Calculations on the F_C-Vac_Si complex in 4H-SiC (4H phase, S = 1/2 center at the Si h site and C k site, net charge -2 e, local symmetry close to C1) with HSE06 yield a total net spin on carbon atoms of 0.94 electrons, a total net spin on fluorine atoms of 0.01 electrons and a total net spin on silicon atoms of 0.05 electrons.
Calculations on C on Si's site next to Sn on Si's site in alpha-quartz SiO2 (space group P3221) (charge +1, spin 1/2, about C1 symmetry) with HSE06 yield a total net spin on carbon atoms of 0.00 electrons, a total net spin on oxygen atoms of 1.00 electrons, a total net spin on silicon atoms of 0.00 electrons and a total net spin on tin atoms of 0.00 electrons.
With r²SCAN on HSE06 geometries, we obtain for C on N's site next to C on N's site in beta-Si3N4 (space group P63/m) (charge -1, spin 1/2, on the N site with 3 Si at a mean 1.73 Å and the N site with 3 Si at a mean 1.73 Å, about C3h symmetry) (remark: this charge is never the stable one) a total net spin on carbon atoms of 0.81 electrons, a total net spin on nitrogen atoms of 0.11 electrons and a total net spin on silicon atoms of 0.08 electrons.
Calculations on the S_Si-C_i complex in Si-I (+1 charge state, S = 1/2, symmetry close to Cs) with DD-PBE0 on HSE06 geometries yield a total net spin on carbon atoms of 0.36 electrons, a total net spin on sulfur atoms of 0.01 electrons and a total net spin on silicon atoms of 0.63 electrons.
Calculations on the C_O-F_i complex in monoclinic HfO2 (charge state 0, total spin 1/2, O site with CN = 3 (avg. O–Hf 2.08 Å), point group ≈ C1) with r²SCAN on HSE06 geometries (remark: a lower, rearranged state exists) yield a total net spin on carbon atoms of 0.68 electrons, a total net spin on fluorine atoms of 0.03 electrons, a total net spin on hafnium atoms of 0.07 electrons and a total net spin on oxygen atoms of 0.23 electrons.